First-principles data

tetragonal CoRh3Sn8 (P422, no. 89) | HSEsol | average volume per atom 18.5 Å3/atom
orthorhombic NbVNi4 (Cmmm, no. 65) | HSE06 hybrid DFT | average volume per atom 12.1 Å3/atom
alpha-PtO2 (P63mc, no. 186) | rev-vdW-DF2 (remark: doubtful) | κL,c(300 K) 3.334 W/m-K
tetragonal Si5CGe4 (I-4m2, no. 119) | r2SCAN meta-GGA | wavenumber of the lowest-lying optical phonon at the Brillouin zone centre (negative if imaginary) 84.83 cm^-1
rhombohedral Ba2AuO2Cl (R-3m, no. 166), +2% (11-20) biaxial strain | N12 | calculated band-gap energy 2.54 eV
GeCu (P63/mmc) | DFT (PBEsol) | resistivity ρ at 300 K 8.9 uOhm cm
cubic Na3TeF (Pm-3m, no. 221), -0.8% (001) biaxial strain | mBEEF | average volume per atom 19.8 Å3/atom
tetragonal Cs2SrCl4 (I4/mmm, no. 139) | r2SCAN meta-GGA | average volume per atom 39.5 Å3/atom